{"formula": "ScGe3Te6", "sg": "P21/m", "xc": "r²SCAN+rVV10", "magnetic moment per atom [μB/atom]": 0.0}
{"formula": "BiInS₄", "sg": "P2/m, no. 10", "xc": "r²SCAN+rVV10", "magnetic moment per atom [μB/atom]": 0.0}
{"formula": "Pb₆Te₅", "sg": "C2/m, no. 12", "xc": "r²SCAN+rVV10", "magnetic moment per atom [μB/atom]": 0.0}
{"formula": "SrSi4O9", "sg": "P321", "xc": "r²SCAN", "magnetic moment per atom [μB/atom]": 0.0}
{"formula": "Ti₆C₄As", "sg": "P6₃/mmc, no. 194", "xc": "r²SCAN", "magnetic moment per atom [μB/atom]": 0.0}
{"formula": "TcNi₂", "sg": "Immm, no. 71", "xc": "r²SCAN", "magnetic moment per atom [μB/atom]": 0.0}
{"formula": "Ba₁₀Bi₄O₃", "sg": "I4/mmm, no. 139", "xc": "r²SCAN+rVV10", "magnetic moment per atom [μB/atom]": 0.0}
{"formula": "MgGa₂Te₄", "sg": "I4̄, no. 82", "xc": "HSEsol", "magnetic moment per atom [μB/atom]": 0.0}